Computed values

Calculations on Sb8Se3S9 (Pm, No. 6) with PBE+D3(BJ) yield a hole effective mass (harmonic mean over directions) of 0.910 m0 and a ΔH_mix relative to Sb2Se3 (Pnma) and Sb2S3 (Pnma) of 1.980 meV per atom.